Computed values

diamond-cubic germanium (Fd-3m), Cu_Ge, at the measured lattice, charge -2, spin 1/2, about Cs symmetry, nucleus: Ge with 4 Ge at 2.44 to 2.46 Å, 6.0 Å from the atom with the most spin; DD-PBE0 on HSE06 geometries (remark: probably depends on the cell's size; sensitive to the k-mesh; the isotropic part lacks core polarization); isotropic ⁷³Ge hyperfine coupling a: -4.74 MHz; axial ⁷³Ge hyperfine coupling b (A∥ = a + 2b): -1.04 MHz